Calculated properties

According to hybrid DFT (HSE06), monoclinic Cs2DyTmSe4 (P2/m) (remark: 4f levels left out) has a theoretical electronic band gap of 2.56 eV.

According to hybrid DFT (HSE06), triclinic CuGaIBr3 (P1) has a theoretical electronic band gap of 3.25 eV.

According to hybrid DFT (HSE06), orthorhombic CsCuMnSe2 (Cmme) has a theoretical electronic band gap of 2.85 eV.

At the hybrid DFT (HSE06) level, monoclinic K2Ag2NpS4 (C2/m) shows a theoretical electronic band gap of 1.84 eV.